crystal  symmetry  system  theory  remark  result
orthorhombic ordered GaP$_{0.5}$As$_{0.25}$Sb$_{0.25}$  No. 25  -2% biaxial strain parallel to (100)  PBE  -  directionally averaged hole effective mass (harmonic mean) 0.108 mₑ; strain energy E$_s$ 8.951 meV per atom; direction-averaged in-plane stress σ$_{ip}$ (positive for tension) -2.970 GPa
β-quartz silicon dioxide  -  +1% biaxial strain parallel to (0001)  optB88-vdW  doubtful  directionally averaged hole effective mass (harmonic mean) 2.463 mₑ
tetragonal Lu$_2$YAlO$_6$  No. 87  -  revPBE  doubtful  directionally averaged hole effective mass (harmonic mean) 1.262 mₑ
tetragonal ordered Hf$_{0.5}$Zr$_{0.5}$SiO$_4$  No. 119  -  PBE  -  directionally averaged hole effective mass (harmonic mean) 2.332 mₑ